First-principles data

A C atom (in C8H18N2Ni; bonded to 3 H and C; C-C 1.50 Å) of the adsorbed product of the step Si-H* + Ni(iPr-amd)2 → Si-Ni(iPr-amd)* + HiPr-amd (iPr-amd = N,N'-diisopropylacetamidinato) on Si(100)-(2×1):H with H–Si–Si–H dimers (adsorbed at an areal density of 0.85/nm²) was studied in HSE06 ΔSCF on r2SCAN+rVV10 geometries (remark: not checked against measurements; the product may have lower forms), where its shift in C 1s core ionisation energy relative to carbon attached to 4 H in CH₄ gas equals -0.31 eV.
Within HSE06 (relaxed in HSE06), H at an interstitial site in amorphous In-Ga-Sn oxide (In:Ga:Sn = 4:1:1 at. ratio) (average over sites) (remark: a learned potential made the glass; not checked against measurements; in r2SCAN it would probably ionise first at most sites) is found to have a smallest activation energy for an elementary H jump between metal cations, charge state -1 of 0.84 eV.
An O atom (bonded to 2 In and 2 Zn; to 3 In and 1 Zn without the defect; 2.58 Å from the defect) at an O vacancy holding two H (charge 0; as two H on metals; the missing O was bonded to 4 In; nearest metals In at 2.1 Å, In at 2.2 Å, In at 2.5 Å, In at 2.5 Å and Ga at 3.6 Å) in amorphous oxide with a metal composition of In:Ga:Zn = 3:1:2 was studied in LAK on r2SCAN geometries (remark: such values missed their lab check; a learned potential made the glass), where its C_Q (e²qQ/h) of ¹⁷O equals -3.02 MHz.
the product complex of the gas-phase silylation Ta((CH3)3CN)(N(CH3)2)3 + SiHCl3 → Ta((CH3)3CN)(N(CH3)2)2(SiCl3) + HN(CH3)2 (spin-zero state) was studied in PBE0-D3(BJ)//ωB97X-D3(BJ) (remark: not checked against measurements), where its H(298 K) − ΣH(free reactants, 298 K) equals -53.5 kJ mol⁻¹.